Calculated properties

With HSE06, we obtain for Ba on Hf's site next to W on Hf's site in monoclinic HfO2 (space group P21/c) (remark: some electrons of Ba_Hf–W_Hf(-3) may be the host's own; some electrons of W_Hf(-3) may be the host's own) an E_b (> 0 is attractive) for E_F at the CBM of -0.68 eV.